A (1 0 0) slab of rock salt NiH (spin-paired calculation) was studied in r²SCAN+rVV10, where its work function equals 4.91 eV.
A (0001) slab of CsAu2Sn2 (space group P-3m1) was studied in r²SCAN, where its work function equals 1.07 eV.
Within r²SCAN+rVV10, the (01-11) surface of LiSnS2 (space group P-3m1) is found to have a work function of 4.16 eV.
Within GGA-PBE, a (1 0 5) slab of Pt2BeB2 (space group I4/mmm) is found to have a work function of 4.81 eV.
The (112) surface of Pt6P (space group P4/mmm) was studied in r²SCAN, where its work function equals 5.54 eV.
Within GGA-PBE, the (110) surface of BaAuBi (space group F-43m) is found to have a work function of 3.45 eV.
Within GGA-PBE, the (0001) surface of Nb3Rh17 (space group R-3m) is found to have a work function of 5.09 eV.
A (11-20) slab of Chevrel-phase TlMo6S8 was studied in r²SCAN, where its work function equals 5.12 eV.